First-principles data

Formula; Symmetry; Functional; Result
Cs2Se; I4/mmm; HSE06; computed VBM–CBM gap 1.64 eV
Tl2CuPdCl6; P21/m; r2SCAN+rVV10; volume 25.7 Å^3/atom
tetragonal Na2Cu2TiS4; No. 132; r2SCAN, on the structure from r2SCAN+rVV10; ion-clamped dielectric constant from the r2SCAN meta-GGA 5.46
Rb2PtF6; P-3m1; HSE06; computed VBM–CBM gap 4.93 eV
rhombohedral RbLuSe2; No. 166; G0W0@r2SCAN; "min. Eg^dir (G0W0, r2SCAN start) 4.33 eV; G₀W₀/r²SCAN gap difference Eg(direct) − Eg(fundamental) 0.78 eV"
orthorhombic Cu2GaSe2I; No. 36; r2SCAN+rVV10; incompressibility 49 GPa
orthorhombic terbium chromate(V) (TbCrO4); No. 36; r2SCAN+U; "calculated density 6.71 g/cc; decomposition energy (negative if stable) 144 meV/atom"
KH4F5; P422; G0W0 with the Bethe-Salpeter equation (from r2SCAN); "lowest direct exciton energy (G0W0+BSE) 10.86 eV; computed electron–hole binding energy counted in the optical gap E_opt 2.47 eV"